Calculated properties

With r²SCAN, we obtain for an In atom (bonded to 6 O; 2.59 Å from the defect) at interstitial H (charge +1; as a hydroxyl; nearest metals Ga at 2.5 Å, In at 2.6 Å, In at 2.6 Å, In at 2.9 Å and In at 2.9 Å) in amorphous In-Ga oxide (In:Ga = 1:2) (remark: not checked against measurements; a learned potential made the glass; includes a lasting rearrangement of the glass; without the cell's charged background, about 0.2 eV higher per unit of positive charge; with the core hole its sign may differ) an initial-state In 1s binding-energy shift (relative to its element's mean in the defect-free film) of 0.57 eV and an initial-state In 1s binding-energy shift (relative to the same atom without the defect) of 0.21 eV.
Calculations on the reaction Al(C2H5)* + F* + Zn(C2H5)2(g) → Al(C2H5)2* + ZnF(C2H5)(g) at a top Al atom (originally bonded to 5 F) on α-AlF3(01-12) at its fivefold site (1.92 nm² cell) with RPBE//r²SCAN+rVV10 (remark: not checked against measurements; a state may be metastable) yield a reaction energy of the ligand's uptake of 1.83 eV.
Calculations on an O atom (bonded to 2 Ga and 1 Zn; 2.93 Å from the defect) at an O vacancy (charge +2; the missing O was bonded to 2 Ga and 1 Zn; nearest metals Ga at 2.3 Å, Zn at 2.7 Å, Ga at 3.2 Å, Ga at 3.4 Å and Zn at 3.5 Å) in amorphous In-Ga-Zn oxide (In:Ga:Zn = 1:3:2) with r²SCAN (remark: such values missed their lab check; a learned potential made the glass) yield a quadrupole coupling C_Q of ¹⁷O of 5.47 MHz and a field-gradient asymmetry η of 0.34.
Calculations on adsorption system of AlCl3 on hydroxylated HfO2(001) (monoclinic phase), 7.6 bridging OH nm^-2 (molecular adsorption, coverage 0.95 nm⁻²) with ωB97M-V//r²SCAN+rVV10 (remark: not checked against measurements; counts from the monomer, though the vapour can be largely dimers; at best metastable, as a reacted form is lower in r2SCAN+rVV10) yield an adsorption energy (negative if bound) of -2.87 eV.
Calculations on selenium replacing oxygen in α-aluminium oxide in R-3c (net spin 1 μB at charge +3 and 0 μB at charge +2, in a metastable form at charge +3 and +2) with HSE (remark: one charge is never the lowest (negative U); such energies were too low in their lab check) yield a vertical emission energy if radiative (electron capture at charge +3) of 3.30 eV, a vertical photoionization energy (electron release from charge +2) of 7.54 eV, a vertical emission energy if radiative (hole capture at charge +2) of 0.58 eV and a vertical photoionization energy (hole release from charge +3) of 4.82 eV.
Calculations on the etch step (*NH)2(*O)Si(OH) + HF(g) → (*NH)(*O)SiF(OH) + *NH2 (HF breaking the Si-N back bond, with a neighbouring group of the surface as the proton's relay) on amorphous Si2N2O terminated with 1.7 NH2, 3.4 OH and 3.4 NH groups per nm² (Si site with initial bond lengths Si-O 1.62, 1.66 Å and Si-N 1.70, 1.73 Å, breaking the 1.70 Å bond, 1.18 nm² cell) with RPBE//r²SCAN+rVV10 (remark: not checked against measurements; one patch of a glass that a learned potential made; one site of one small amorphous model; the surface is metastable, as it has a lower form) yield an adsorption energy before reaction (negative if bound) of -0.42 eV and a reaction energy (from the separated reactants to the product, at the best site found) of -0.60 eV.
With PBEsol ΔSCF on r²SCAN+rVV10 geometries, we obtain for a surface Al atom (bonded to 3 N, and to F of the adsorbate; 0.1 Å below the adsorbate-free surface's top heavy atom; one of 2 alike) beside reacted SiF4 (split into F3Si (on Al and N) and F (on Al)) on pristine AlN (10-10) facet (adsorbed at an areal density of 1.08/nm²) (remark: its lab check passed, but had no case like this; its calibration, in a metal, may not carry over; other products may be lower) a core-level Al 2p3/2 binding energy (from the vacuum level of the adsorbate-free surface, calibrated to one measured line) of 78.33 eV.
With transition-state theory on HSE06-D3(BJ)//r²SCAN+rVV10, we obtain for the reaction O-H* + AlMe2(OiPr) → O-AlMe(OiPr)* + CH4 (AlMe2(OiPr) = isopropoxodimethylaluminium) at a full inhibitor layer of bis(dimethylamino)dimethylsilane (bound by SiMe2(NMe2)2 + H* → SiC4H12N* + C2H7N; 2.1 per nm²), less one molecule per cell, on amorphous SiO2 with 4.1 OH per nm² (1.45 nm² cell, gas at 10 Pa) (remark: not checked against measurements; one patch of a glass that a learned potential made; the reference layer relaxed to a lower form; the slab has a lower form; with estimated vibrations) a log10 of the net rate per site in s⁻¹, ignoring competing reactions (150 °C) of -1.7, a log10 of the net rate per site in s⁻¹, ignoring competing reactions (250 °C) of 0.4 and a log10 of the net rate per site in s⁻¹, ignoring competing reactions (350 °C) of -0.1.